orthorhombic PtBa2O4 in Cmmm by HSE06 → volume per atom 19 Å3/atom